Formula	Case	Functional	Remark	Solution energy (taking up bixbyite Y2O3 and giving off monoclinic HfO2) [eV per Y]	Change on doping in the vacuum-level step (face near the dopants minus far face) [eV]
vacuum-separated HfO$_2$ ($\bar{1}$11) slab containing 6 cation layers and constructed from the monoclinic structure (space group P21/c)	bare, defects per 44 Å²: 2 Y on Hf and 1 V_O, dopant position: cation layer 2 (surface = 1)	r2SCAN on r2SCAN+rVV10 geometries	not checked against measurements; includes a move of the O vacancy to the surface	0.314	-0.85